Simulation summary

(001)-oriented Fe2Ni surface (Pnma), 11.3 Å film by DFT-PBEsol => magnetic moment per atom 1.89 μ_B/atom